First-principles data

HSE06 gives B5N4P [No. 82] a calculated smallest valence-to-conduction band gap at the same k-point of 4.906 eV and a hole effective mass (harmonic mean over directions) of 0.537 mₑ.

rSCAN predicts that NiSn [P63/mmc] has a D(E) averaged from about 0.2 eV below to about 0.2 eV above EF of 0.500 states/eV per atom and a mean Fermi velocity ⟨vF⟩ of 7.251 10⁵ m/s.